Simulation summary

PBE gives RuB₄ (No. 58) (+2.4% axial strain in the [100] direction) a DOS within ~0.2 eV of E_F of 0.280 states/eV per atom, a strain energy E_s of 3.702 meV atom⁻¹ and a tension-positive uniaxial stress of 5.662 GPa.
PBE gives FeCo₂Si₆ (No. 164) (+2% axial strain in the [0001] direction) a DOS within ~0.2 eV of E_F of 0.518 states/eV per atom.
PW91 gives Ta₂WS₆ (No. 8) a DOS within ~0.2 eV of E_F of 0.535 states/eV per atom.
PBEsol gives Au (No. 139) a DOS within ~0.2 eV of E_F of 0.284 states/eV per atom, a mean magnitude of the group velocity on the Fermi surface of 13.74 10⁵ m/s, a c11 of 158.9 GPa, a c12 of 164.4 GPa, a c13 of 163.8 GPa and a c33 of 237.5 GPa.
PBEsol predicts that CdCoO₂ (No. 166) (+3.6% (0001) biaxial strain) (remark: doubtful: the average over energy may be far from the value at the Fermi level itself, and can even change the other way) has a DOS within ~0.2 eV of E_F of 1.131 states/eV per atom.
RPBE predicts that WGeSi (Cmcm) (+2% biaxial strain in the (010) plane, other dimensions held) (remark: doubtful) has a DOS within ~0.2 eV of E_F of 0.169 states/eV per atom.
LDA predicts that MoP (No. 194) (-1.5% (101̄0) biaxial strain) has a DOS within ~0.2 eV of E_F of 0.423 states/eV per atom.
WC gives a sheet of MoReSe4 (+0.5% biaxial strain in its plane) a DOS within ~0.2 eV of E_F of 0.422 states/eV per atom.